Calculated properties

Mo1 Nb1 S4 (space group C2/m) by r²SCAN+rVV10 => E$_{form}$ -1.16 eV atom⁻¹
Nb3Se2S4 (space group P1) by r2SCAN (remark: doubtful: it includes the strain energy of another functional's geometry) => E$_{form}$ -1.08 eV atom⁻¹
CuAl2-type Ta$_{2}$Ni by PBE => E$_{form}$ -0.23 eV atom⁻¹
LiNbO3-type ZnGeO$_{3}$ by PBEsol => E$_{form}$ -1.62 eV atom⁻¹
rock salt ZrN (space group Fm$\bar{3}$m) by r²SCAN+rVV10 (remark: doubtful: it includes the strain energy of another functional's geometry) => E$_{form}$ -2.07 eV atom⁻¹ [measured: formation enthalpy -87 kcal/mol (298 K)]
Ge1 Mg1 O4 Sn2 (space group Pm) by LDA => E$_{form}$ -1.80 eV atom⁻¹
Au1 Pd1 (space group R$\bar{3}$m) by PBE (remark: doubtful: it includes the strain energy of another functional's geometry) => E$_{form}$ -0.03 eV atom⁻¹
Fe6 Ge4 Li1 (space group R$\bar{3}$m) by LAK (remark: doubtful: it includes the strain energy of another functional's geometry) => E$_{form}$ 0.10 eV atom⁻¹
Hg1 Se1 Te2 Zn2 (space group P3m1) by PBE (remark: doubtful: it includes the strain energy of another functional's geometry) => E$_{form}$ -0.32 eV atom⁻¹
C4 Mo1 Zr3 (space group C2/m) by SCAN (remark: doubtful: it includes the strain energy of another functional's geometry) => E$_{form}$ -0.75 eV atom⁻¹
O7 P2 Ti1 (space group Pa$\bar{3}$) by MACE-MPA-0 (machine-learned potential) => E$_{form}$ -2.65 eV atom⁻¹
HfTiSi4 (space group Amm2) by LDA (remark: doubtful: it includes the strain energy of another functional's geometry) => E$_{form}$ -0.66 eV atom⁻¹
In3Al2As2Sb3 (space group Imm2) by SevenNet-l3i5 (machine-learned potential) => E$_{form}$ -0.20 eV atom⁻¹
C1 Hf1 N1 Ti1 (space group R3m) by r2SCAN => E$_{form}$ -1.52 eV atom⁻¹
ordered Sb$_{2}$S$_{1.5}$Te$_{1.5}$ (space group Cm), freestanding sheet, 1L by PBE+D3 (remark: doubtful: it includes the strain energy of another functional's geometry) => E$_{form}$ -0.12 eV atom⁻¹
S1 Sb8 Se5 Te6 (space group P1) by r²SCAN+D3(BJ) (remark: doubtful: it includes the strain energy of another functional's geometry) => E$_{form}$ -0.17 eV atom⁻¹
Lu4 O1 S5 (space group C2) by PBEsol => E$_{form}$ -2.23 eV atom⁻¹
Be3ZnSTe3 (space group R3m) by PBE => E$_{form}$ -0.46 eV atom⁻¹
Ir3 V1 (space group I4/mmm) by PBEsol => E$_{form}$ -0.41 eV atom⁻¹
Bi3 Sb1 (space group Fm$\bar{3}$m) by PET-OMat-S (machine-learned potential) => E$_{form}$ 0.23 eV atom⁻¹
SnSi2Ge3 (space group I-4m2) by PBE (remark: doubtful: it includes the strain energy of another functional's geometry) => E$_{form}$ 0.09 eV atom⁻¹
Hf2Zr3CN4 (space group R-3m) by PBEsol => E$_{form}$ -1.80 eV atom⁻¹
Mo1 S2 Te2 W1 (space group Cm) by PET-OMAD-S+D3(BJ) (machine-learned potential) => E$_{form}$ -0.57 eV atom⁻¹
In3Al3N4P2 (space group P3m1) by MACE-MPA-0 (machine-learned potential) => E$_{form}$ -0.35 eV atom⁻¹